Task: estimate the r2SCAN+U result for γ-MnO(OH) in P21/c (at 600 K).
Answer: median group velocity of heat-carrying phonons along the direction of lowest thermal conductivity 2.7 km/s and median lifetime of heat-carrying phonons along the direction of lowest thermal conductivity 6.0 ps

Task: estimate the r2SCAN+rVV10 result for I2OSr2 in Ibam (temperature: 300 K).
Answer: κ-weighted median phonon group velocity for transport along the most conductive direction 1.6 km/s and median heat-carrier lifetime in the most thermally conductive direction 2.0 ps

Task: estimate the r²SCAN result for SrGeOS in Pbcm (at 600 K).
Answer: κ-weighted median phonon group velocity for transport along the most conductive direction 2.1 km/s and median heat-carrier lifetime in the most thermally conductive direction 5.1 ps

Task: estimate the r2SCAN+U result for O5Ti3 in C2/m (temperature: 300 K).
Answer: median group velocity of heat-carrying phonons along the direction of lowest thermal conductivity 2.8 km/s and median lifetime of heat-carrying phonons along the direction of lowest thermal conductivity 9.8 ps

Task: estimate the r²SCAN result for InNaO2 in R-3m (temperature: 600 K).
Answer: κ-weighted median phonon group velocity for transport along the most conductive direction 2.7 km/s and median heat-carrier lifetime in the most thermally conductive direction 3.0 ps

Task: estimate the r²SCAN result for Nb4O6Sr in P4/mmm (temperature: 300 K).
Answer: κ-weighted median phonon group velocity for transport along the most conductive direction 2.3 km/s and median heat-carrier lifetime in the most thermally conductive direction 3.2 ps

Q: What does r²SCAN give for AlC2Ta3 MAX phase (temperature: 600 K)?
A: The κ-weighted median phonon group velocity for transport along the most conductive direction is 1.7 km/s and the median heat-carrier lifetime in the most thermally conductive direction is 19 ps.

Q: What does r2SCAN+rVV10 give for Se4Sn3 in R-3m (temperature: 300 K)?
A: The κ-weighted median phonon group velocity for transport along the most conductive direction is 1.3 km/s and the median heat-carrier lifetime in the most thermally conductive direction is 7.9 ps.

Task: estimate the r2SCAN+U result for MnO6SbV in Pbcn (temperature: 600 K).
Answer: median group velocity of heat-carrying phonons along the direction of lowest thermal conductivity 3.1 km/s and median lifetime of heat-carrying phonons along the direction of lowest thermal conductivity 11 ps

Task: estimate the r2SCAN+rVV10 result for W3MoSe4S4 in P-6m2 (at 300 K).
Answer: median group velocity of heat-carrying phonons along the direction of lowest thermal conductivity 1.4 km/s and median lifetime of heat-carrying phonons along the direction of lowest thermal conductivity 100 ps

Task: estimate the r²SCAN result for Ag3Ir2LiO6 in C2/m (temperature: 300 K).
Answer: median group velocity of heat-carrying phonons along the direction of lowest thermal conductivity 1.4 km/s and median lifetime of heat-carrying phonons along the direction of lowest thermal conductivity 7.2 ps

Task: estimate the r2SCAN+rVV10 result for ordered W0.25Mo0.75Se2 in P-6m2 (temperature: 600 K).
Answer: median group velocity of heat-carrying phonons along the direction of lowest thermal conductivity 1.4 km/s and median lifetime of heat-carrying phonons along the direction of lowest thermal conductivity 74 ps

Q: What does r²SCAN give for NaS2Y in R-3m (temperature: 600 K)?
A: The κ-weighted median phonon group velocity for transport along the most conductive direction is 2.1 km/s and the median heat-carrier lifetime in the most thermally conductive direction is 2.7 ps.

Task: estimate the r2SCAN+rVV10 result for molybdenite (MoS2) in P63/mmc (temperature: 300 K).
Answer: κ-weighted median phonon group velocity for transport along the most conductive direction 3.3 km/s and median heat-carrier lifetime in the most thermally conductive direction 32 ps

Task: estimate the r²SCAN result for CrS3Sm in Pnma (temperature: 300 K).
Answer: median group velocity of heat-carrying phonons along the direction of lowest thermal conductivity 2.0 km/s and median lifetime of heat-carrying phonons along the direction of lowest thermal conductivity 15 ps

Task: estimate the r²SCAN result for YMoN3 in Cmcm (at 300 K).
Answer: median group velocity of heat-carrying phonons along the direction of lowest thermal conductivity 2.5 km/s and median lifetime of heat-carrying phonons along the direction of lowest thermal conductivity 15 ps